Within r²SCAN with HSE06's shift, amorphous Hf45Si34Al11Y10 oxide (remark: a learned potential made the glass) is found to have a theoretical E_g (Tauc) of 5.98 eV and a refractive index at a wavelength of 633 nm of 1.849. Within r²SCAN+rVV10, non-crystalline Al–Si–O–N (20.5 at.% Al, 17.4 at.% Si, 55.3 at.% O and 6.8 at.% N) (remark: a learned potential made the glass) is found to have a mass density (ρ) of 2.797 g/cm^3, a Young's modulus of 123 GPa, a mean cationic coordination number ⟨CN⟩ of 4.26, an average bond length of 1.741 Å and a per-atom formation energy of -2.83 eV atom⁻¹. Within r²SCAN with HSE06's shift, non-crystalline GaGeSbSe (atomic ratio Ga:Ge:Sb:Se = 8:22:16:54) (remark: a learned potential made the glass) is found to have a refractive index at a wavelength of 1550 nm of 3.231. non-crystalline Sn–Mg–Ge–O (21.7 at.% Sn, 8.7 at.% Mg, 5.8 at.% Ge and 63.8 at.% O) was studied in r2SCAN meta-GGA (remark: a learned potential made the glass), where its DC dielectric constant equals 12.8. non-crystalline Zn–In–Sn–Zr–O (16.4 at.% Zn, 13.6 at.% In, 7 at.% Sn, 4.1 at.% Zr and 58.9 at.% O) was studied in r²SCAN with HSE06's shift (remark: a learned potential made the glass), where its refractive index at a wavelength of 633 nm equals 2.076. a-ZrTaSi (atomic ratio Zr:Ta:Si = 57:28:15) was studied in r2SCAN meta-GGA (remark: a learned potential made the glass), where its mass density (ρ) equals 8.670 g/cm^3, its mean coordination number equals 12.2, its average bond length equals 3.082 Å and its per-atom formation energy equals -0.132 eV atom⁻¹. Within r²SCAN with HSE06's shift, non-crystalline Ti–La–Hf–O (20.9 at.% Ti, 12.8 at.% La, 1.8 at.% Hf and 64.5 at.% O) (remark: a learned potential made the glass) is found to have a theoretical E_g (Tauc) of 4.40 eV and a refractive index at a wavelength of 633 nm of 2.214. Within r2SCAN meta-GGA, non-crystalline Ta–Al–Hf–O (13.1 at.% Ta, 10.2 at.% Al, 9.5 at.% Hf and 67.2 at.% O) (remark: a learned potential made the glass) is found to have a DC dielectric constant of 15.2. Within r²SCAN with HSE06's shift, amorphous Sb21Te79 (remark: a learned potential made the glass) is found to have a refractive index at a wavelength of 1550 nm of 5.219. amorphous Sb25Ge21S38Se16 was studied in r²SCAN+rVV10 (remark: a learned potential made the glass), where its mass density (ρ) equals 4.240 g/cm^3, its Young's modulus equals 23.0 GPa, its mean coordination number equals 2.72, its average bond length equals 2.463 Å and its per-atom formation energy equals -0.176 eV atom⁻¹. Within r²SCAN+rVV10, non-crystalline Hf–Y–Al–O (24.9 at.% Hf, 7.7 at.% Y, 2.5 at.% Al and 65 at.% O) (remark: a learned potential made the glass) is found to have a mass density (ρ) of 8.154 g/cm^3, a Young's modulus of 126 GPa, a mean cationic coordination number ⟨CN⟩ of 6.23, an average bond length of 2.131 Å and a per-atom formation energy of -3.73 eV atom⁻¹. Within r²SCAN with HSE06's shift, non-crystalline Hf–Zr–Sc–O–N (33 at.% Hf, 3.5 at.% Zr, 2.3 at.% Sc, 30.6 at.% O and 30.6 at.% N) (remark: a learned potential made the glass) is found to have a theoretical E_g (Tauc) of 3.11 eV and a refractive index at a wavelength of 633 nm of 2.516. Within r²SCAN+D3, non-crystalline GeAsTeS (atomic ratio Ge:As:Te:S = 18:31:7.1:43.9) (remark: a learned potential made the glass) is found to have a ΔE_form of -0.106 eV atom⁻¹. amorphous As24Sb15Ge11.5Te37.1Se12.4 was studied in HSE06 hybrid DFT (remark: a learned potential made the glass), where its theoretical bandgap energy with band tails omitted equals 1.43 eV. Within r²SCAN with HSE06's shift, non-crystalline Al–B–O–N (29.6 at.% Al, 14.6 at.% B, 34.6 at.% O and 21.2 at.% N) (remark: a learned potential made the glass) is found to have a theoretical E_g (Tauc) of 5.06 eV and a refractive index at a wavelength of 633 nm of 1.790. Within r2SCAN meta-GGA, non-crystalline Mg–Si–O–N (21.2 at.% Mg, 21.2 at.% Si, 45.5 at.% O and 12.1 at.% N) (remark: a learned potential made the glass) is found to have a theoretical band gap including tail states of 3.37 eV. non-crystalline Al–Zr–Si–O–N (29.5 at.% Al, 5.8 at.% Zr, 3.5 at.% Si, 57.5 at.% O and 3.7 at.% N) was studied in r²SCAN+rVV10 (remark: a learned potential made the glass), where its mass density (ρ) equals 3.520 g/cm^3, its Young's modulus equals 149 GPa, its mean cationic coordination number ⟨CN⟩ equals 4.76, its average bond length equals 1.865 Å and its per-atom formation energy equals -3.13 eV atom⁻¹. non-crystalline Sn–Mg–Ga–O (20.5 at.% Sn, 9.8 at.% Mg, 7.6 at.% Ga and 62.1 at.% O) was studied in r2SCAN meta-GGA (remark: a learned potential made the glass), where its DC dielectric constant equals 13.5. non-crystalline Ti–Hf–O (25.3 at.% Ti, 8 at.% Hf and 66.7 at.% O) was studied in r2SCAN meta-GGA (remark: a learned potential made the glass), where its DC dielectric constant equals 27.6. Within HSE06 hybrid DFT, non-crystalline AsTeSe (atomic ratio As:Te:Se = 18:67.2:14.8) (remark: a learned potential made the glass) is found to have a theoretical bandgap energy with band tails omitted of 1.27 eV. Within r²SCAN+rVV10, amorphous Si50Ti25Zn25 oxide (remark: a learned potential made the glass) is found to have a mass density (ρ) of 3.131 g/cm^3, a Young's modulus of 73.1 GPa, a mean cationic coordination number ⟨CN⟩ of 4.25, an average bond length of 1.778 Å and a per-atom formation energy of -2.78 eV atom⁻¹. Within r2SCAN meta-GGA, non-crystalline Si–Al–B–La–O–N (20.8 at.% Si, 11 at.% Al, 4.5 at.% B, 4.5 at.% La, 35 at.% O and 24.3 at.% N) (remark: a learned potential made the glass) is found to have a DC dielectric constant of 9.03. Within r²SCAN with HSE06's shift, non-crystalline SiSe (atomic ratio Si:Se = 42:58) (remark: a learned potential made the glass; this method failed a lab check: Tauc gap, between like materials) is found to have a theoretical E_g (Tauc) of 2.44 eV. Within r²SCAN with HSE06's shift, non-crystalline GeTeSe (atomic ratio Ge:Te:Se = 50:33:17) (remark: a learned potential made the glass) is found to have a refractive index at a wavelength of 1550 nm of 4.390. non-crystalline Si–Al–Zr–O–N (26.1 at.% Si, 7.6 at.% Al, 4.2 at.% Zr, 42.9 at.% O and 19.3 at.% N) was studied in r²SCAN with HSE06's shift (remark: a learned potential made the glass), where its theoretical E_g (Tauc) equals 4.23 eV and its refractive index at a wavelength of 633 nm equals 1.784. amorphous Si71Ba29 oxide was studied in r²SCAN with HSE06's shift (remark: a learned potential made the glass), where its theoretical E_g (Tauc) equals 6.21 eV and its refractive index at a wavelength of 633 nm equals 1.600. amorphous Sb39Te61 was studied in r²SCAN+rVV10 (remark: a learned potential made the glass), where its mass density (ρ) equals 5.852 g/cm^3, its Young's modulus equals 21.2 GPa, its mean coordination number equals 2.64, its average bond length equals 2.892 Å and its per-atom formation energy equals 0.00706 eV atom⁻¹. non-crystalline Al–B–O–N (31.4 at.% Al, 10.5 at.% B, 48.8 at.% O and 9.3 at.% N) was studied in r²SCAN+rVV10 (remark: a learned potential made the glass), where its mass density (ρ) equals 2.932 g/cm^3, its Young's modulus equals 141 GPa, its mean cationic coordination number ⟨CN⟩ equals 4.13, its average bond length equals 1.747 Å and its per-atom formation energy equals -2.71 eV atom⁻¹. Within r²SCAN+rVV10, amorphous B70Y16Si14 oxide (remark: a learned potential made the glass) is found to have a mass density (ρ) of 2.751 g/cm^3, a Young's modulus of 57.2 GPa, a mean cationic coordination number ⟨CN⟩ of 3.85, an average bond length of 1.697 Å and a per-atom formation energy of -2.82 eV atom⁻¹. Within r2SCAN meta-GGA, non-crystalline SiN (density 2.971 g/cm³) (remark: a learned potential made the glass) is found to have a DC dielectric constant of 10.4. non-crystalline Sn–Zn–In–Ge–O (18.3 at.% Sn, 15.2 at.% Zn, 3.1 at.% In, 2.3 at.% Ge and 61.1 at.% O) was studied in r²SCAN with HSE06's shift (remark: a learned potential made the glass), where its refractive index at a wavelength of 633 nm equals 2.040. non-crystalline In–Al–Ga–Zn–O (21 at.% In, 14.1 at.% Al, 3.2 at.% Ga, 2 at.% Zn and 59.6 at.% O) was studied in r²SCAN+rVV10 (remark: a learned potential made the glass), where its mass density (ρ) equals 5.358 g/cm^3, its Young's modulus equals 105 GPa, its mean cationic coordination number ⟨CN⟩ equals 4.92, its average bond length equals 2.005 Å and its per-atom formation energy equals -2.27 eV atom⁻¹.